DFT results

| Formula | Case | Functional | Remark | net Bader charge of the reacting O at the TS [e] | net Bader charge of the reacting H at the TS [e] | net Bader charge of the reacting Zr at the TS [e] | net Bader charge of the reacting Cl at the TS [e] |
|---|---|---|---|---|---|---|---|
| α-cristobalite SiO2(101) with a single-silanol density of 4.9 nm⁻² | reaction Si-O-H* + ZrCl4 → Si-O-ZrCl3* + HCl (next cycle's ligand exchange; following O-H* + SiCl4 → O-SiCl3* + HCl and then O-SiCl3* + H2O → O-SiCl2(OH)* + HCl and then O-SiCl2(OH)* + H2O → O-SiCl(OH)2* + HCl and then O-SiCl(OH)2* + H2O → O-Si(OH)3* + HCl; the grafted Si is bonded to one O of the surface), 1.63 nm² supercell | r2SCAN+rVV10 | charges from the smooth valence density | -1.46 | 0.44 | 2.49 | -0.45 |